Computed values

* bixbyite indium(III) oxide, substitutional Te impurity at the O site, net spin 0 μB at charge +2 and 1 μB at charge +1: HSE06 (remark: one charge is never the lowest (negative U); from an extrapolated curve; such values missed their lab check) relaxation energy (charge +1, from the geometry of charge +2) 1.04 eV, Huang Rhys factor (charge +1, from the geometry of charge +2) 40
* quartz (silicon dioxide) (#154), oxygen divacancy, net spin 1 μB at charge +3 and 0 μB at charge +2, in a metastable form at charge +2: r2SCAN (remark: one charge is never the lowest (negative U); an unsure charge correction; such values missed their lab check) relaxation energy (charge +3, from the geometry of charge +2) 1.77 eV, relaxation energy (charge +2, from the geometry of charge +3) 2.67 eV
* gallium(III) arsenide, interstitial H adjacent to a vacant As site, net spin 0 μB at charge 0 and 1 μB at charge -1, in a metastable form at charge 0 and -1: DD-r2SCAN (remark: one charge is never the lowest (negative U); from an extrapolated curve; such values missed their lab check) relaxation energy (charge -1, from the geometry of charge 0) 0.45 eV, Huang Rhys factor (charge -1, from the geometry of charge 0) 34
* HZO (#7), vacant O site adjacent to a substitutional Sc impurity at the Hf site, on the O site with 2 Hf + 2 Zr neighbours at a mean 2.19 Å, net spin 0 μB at charge -1 and 1 μB at charge -2: HISS (remark: the pair isn't bound at some charges; from an extrapolated curve; such values missed their lab check) relaxation energy (charge -2, from the geometry of charge -1) 0.78 eV, Huang Rhys factor (charge -2, from the geometry of charge -1) 18
* rutile (titania), vacant Ti site, net spin 2 μB at charge 0 and 1 μB at charge -1: r2SCAN (remark: one charge is never the lowest (negative U); depends on the cell's size; from an extrapolated curve; such values missed their lab check) relaxation energy (charge 0, from the geometry of charge -1) 1.19 eV
* zinc telluride, vacant Te site, net spin 1 μB at charge +1 and 0 μB at charge 0: r2SCAN (remark: one charge is never the lowest (negative U); from an extrapolated curve; such values missed their lab check) relaxation energy (charge +1, from the geometry of charge 0) 0.67 eV
* diamond (carbon), substitutional Co impurity, net spin 1 μB at charge 0 and 2 μB at charge -1: HISS (remark: such values missed their lab check) relaxation energy (charge 0, from the geometry of charge -1) 0.25 eV, Huang Rhys factor (charge 0, from the geometry of charge -1) 4.7, effective phonon energy (charge 0, along the 0/-1 configuration coordinate) 53 meV, relaxation energy (charge -1, from the geometry of charge 0) 0.25 eV, Huang Rhys factor (charge -1, from the geometry of charge 0) 4.6, effective phonon energy (charge -1, along the 0/-1 configuration coordinate) 55 meV
* 3C-silicon carbide, substitutional Au impurity at the Si site, net spin 3 μB at charge 0 and 2 μB at charge -1: DD-r2SCAN (remark: the spin is unsure; such values missed their lab check) relaxation energy (charge 0, from the geometry of charge -1) 0.26 eV, Huang Rhys factor (charge 0, from the geometry of charge -1) 6.0, effective phonon energy (charge 0, along the 0/-1 configuration coordinate) 35 meV, relaxation energy (charge -1, from the geometry of charge 0) 0.25 eV, Huang Rhys factor (charge -1, from the geometry of charge 0) 5.5, effective phonon energy (charge -1, along the 0/-1 configuration coordinate) 35 meV
* silicon, interstitial C adjacent to a substitutional Te impurity, net spin 0 μB at charge +2 and 1 μB at charge +1: DD-r2SCAN (remark: such values missed their lab check) relaxation energy (charge +2, from the geometry of charge +1) 0.63 eV, Huang Rhys factor (charge +2, from the geometry of charge +1) 21, effective phonon energy (charge +2, along the +2/+1 configuration coordinate) 30 meV, relaxation energy (charge +1, from the geometry of charge +2) 0.33 eV, Huang Rhys factor (charge +1, from the geometry of charge +2) 11, effective phonon energy (charge +1, along the +2/+1 configuration coordinate) 28 meV
* quartz-type germania, substitutional F impurity at the O site, net spin 0 μB at charge +1 and 1 μB at charge 0: HISS (remark: one charge is never the lowest (negative U); such values missed their lab check) relaxation energy (charge +1, from the geometry of charge 0) 2.73 eV
* gallium(III) phosphide, interstitial Ga, net spin 1 μB at charge 0 and 0 μB at charge -1: HSE06 (remark: one charge is never the lowest (negative U); such values missed their lab check) relaxation energy (charge 0, from the geometry of charge -1) 0.20 eV, Huang Rhys factor (charge 0, from the geometry of charge -1) 14, effective phonon energy (charge 0, along the 0/-1 configuration coordinate) 13 meV, relaxation energy (charge -1, from the geometry of charge 0) 0.31 eV, Huang Rhys factor (charge -1, from the geometry of charge 0) 18, effective phonon energy (charge -1, along the 0/-1 configuration coordinate) 16 meV
* zinc(II) oxide, substitutional Os impurity at the Zn site, net spin 2 μB at charge +2 and 3 μB at charge +1, in a metastable form at charge +2: HISS (remark: a lower electronic state was found; the spin is unsure; such values missed their lab check) relaxation energy (charge +2, from the geometry of charge +1) 1.32 eV, Huang Rhys factor (charge +2, from the geometry of charge +1) 50, effective phonon energy (charge +2, along the +2/+1 configuration coordinate) 23 meV, effective phonon energy (charge +1, along the +2/+1 configuration coordinate) 24 meV, emission width at 0 K (hole capture at charge +1) 0.43 eV
* aluminum nitride, vacant Al site adjacent to a substitutional Mg impurity at the Al site, net spin 2 μB at charge +2 and 1 μB at charge +1, in a metastable form at charge +1: HSE06 (remark: the same atoms are lower as another defect; one charge is never the lowest (negative U); from an extrapolated curve; such values missed their lab check) relaxation energy (charge +2, from the geometry of charge +1) 0.78 eV, Huang Rhys factor (charge +2, from the geometry of charge +1) 11
* monoclinic HfO2 (P21/c), Nb on Hf's site next to Si on Hf's site, net spin 1 μB at charge +2 and 0 μB at charge +1: HSE06 (remark: the same atoms are lower as another defect; from an extrapolated curve; such values missed their lab check) relaxation energy (charge +2, from the geometry of charge +1) 1.14 eV, Huang Rhys factor (charge +2, from the geometry of charge +1) 34
* alpha-aluminum oxide, interstitial N, net spin 1 μB at charge 0 and 0 μB at charge -1, in a metastable form at charge -1: HISS (remark: such values missed their lab check) relaxation energy (charge 0, from the geometry of charge -1) 1.72 eV, Huang Rhys factor (charge 0, from the geometry of charge -1) 24, effective phonon energy (charge 0, along the 0/-1 configuration coordinate) 66 meV, relaxation energy (charge -1, from the geometry of charge 0) 1.75 eV, Huang Rhys factor (charge -1, from the geometry of charge 0) 24, effective phonon energy (charge -1, along the 0/-1 configuration coordinate) 67 meV
* zinc-blende SiGe (#216), vacant Si site adjacent to a substitutional P impurity at the Ge site, an ordered alloy, net spin 1 μB at charge 0 and 2 μB at charge -1: HISS (remark: the spin is unsure; such values missed their lab check) relaxation energy (charge 0, from the geometry of charge -1) 0.14 eV, Huang Rhys factor (charge 0, from the geometry of charge -1) 14, effective phonon energy (charge 0, along the 0/-1 configuration coordinate) 10 meV, relaxation energy (charge -1, from the geometry of charge 0) 0.19 eV, Huang Rhys factor (charge -1, from the geometry of charge 0) 19, effective phonon energy (charge -1, along the 0/-1 configuration coordinate) 10 meV
* IGZO (#10), interstitial O adjacent to a substitutional Hf impurity at the In site, with its cations ordered, on the In site with 6 O neighbours at a mean 2.19 Å, net spin 1 μB at charge 0 and 0 μB at charge -1: HSE06 (remark: one charge is never the lowest (negative U); such values missed their lab check) relaxation energy (charge 0, from the geometry of charge -1) 1.35 eV, Huang Rhys factor (charge 0, from the geometry of charge -1) 39, effective phonon energy (charge 0, along the 0/-1 configuration coordinate) 31 meV, relaxation energy (charge -1, from the geometry of charge 0) 1.66 eV, Huang Rhys factor (charge -1, from the geometry of charge 0) 51, effective phonon energy (charge -1, along the 0/-1 configuration coordinate) 30 meV
* gallium antimonide, substitutional Ba impurity at the Ga site: DD-RSH-CAM (remark: an unsure finite-size correction; not converged with the cell's size; a charge may not be stable; unreliable, as a larger cell changes the relaxation energy greatly; this method missed its lab check on levels) relaxation energy (electron capture at charge 0) 0.31 eV, mean phonon energy (electron capture at charge 0) 13 meV
* gallium(III) nitride, substitutional Ge impurity at the Ga site adjacent to a substitutional F impurity at the N site, net spin 0 μB at charge +3 and 1 μB at charge +2: DD-r2SCAN (remark: one charge is never the lowest (negative U); the pair isn't bound at some charges; such values missed their lab check) relaxation energy (charge +3, from the geometry of charge +2) 1.45 eV
* monoclinic gallium(III) oxide, substitutional Sr impurity at the Ga site, on the Ga site with 6 O neighbours at a mean 2.00 Å, net spin 2 μB at charge +1 and 1 μB at charge 0, in a metastable form at charge 0: DD-r2SCAN (remark: the same atoms are lower as another defect; such values missed their lab check) relaxation energy (charge +1, from the geometry of charge 0) 1.19 eV, Huang Rhys factor (charge +1, from the geometry of charge 0) 34, effective phonon energy (charge +1, along the +1/0 configuration coordinate) 30 meV, relaxation energy (charge 0, from the geometry of charge +1) 1.41 eV, Huang Rhys factor (charge 0, from the geometry of charge +1) 35, effective phonon energy (charge 0, along the +1/0 configuration coordinate) 36 meV
* wurtzite beryllia (#186), substitutional Li impurity at the Be site, net spin 1 μB at charge 0 and 0 μB at charge -1: HSE06 (remark: from an extrapolated curve; such values missed their lab check) relaxation energy (charge 0, from the geometry of charge -1) 1.00 eV, Huang Rhys factor (charge 0, from the geometry of charge -1) 11
* β-silicon nitride, vacant N site adjacent to a substitutional Hf impurity at the Si site, on the N site with 3 Si neighbours at a mean 1.74 Å, net spin 0 μB at charge -1 and 1 μB at charge -2, in a metastable form at charge -1: r2SCAN (remark: such values missed their lab check) relaxation energy (charge -1, from the geometry of charge -2) 0.66 eV, Huang Rhys factor (charge -1, from the geometry of charge -2) 13, effective phonon energy (charge -1, along the -1/-2 configuration coordinate) 39 meV, relaxation energy (charge -2, from the geometry of charge -1) 0.65 eV, Huang Rhys factor (charge -2, from the geometry of charge -1) 13, effective phonon energy (charge -2, along the -1/-2 configuration coordinate) 39 meV
* MgO (Fm-3m), Co on Mg's site, net spin 3 μB at charge 0 and 2 μB at charge -1: HISS (remark: such values missed their lab check) relaxation energy (charge 0, from the geometry of charge -1) 1.29 eV, Huang Rhys factor (charge 0, from the geometry of charge -1) 16, effective phonon energy (charge 0, along the 0/-1 configuration coordinate) 74 meV, relaxation energy (charge -1, from the geometry of charge 0) 1.28 eV, Huang Rhys factor (charge -1, from the geometry of charge 0) 16, effective phonon energy (charge -1, along the 0/-1 configuration coordinate) 74 meV
* rhombohedral LAO, substitutional Cu impurity at the Al site, net spin 1 μB at charge +1 and 2 μB at charge 0: HSE06 (remark: from an extrapolated curve; such values missed their lab check) relaxation energy (charge +1, from the geometry of charge 0) 0.74 eV, Huang Rhys factor (charge +1, from the geometry of charge 0) 17